{"compound": "gaseous [InI3]2", "system": "name: indium triiodide dimer", "method": "ωB97X-D3(BJ)", "Hirshfeld charge on each In atom [e]": 0.32, "least positive Hirshfeld charge on one I atom [e]": -0.16, "most positive Hirshfeld charge on one I atom [e]": -0.01}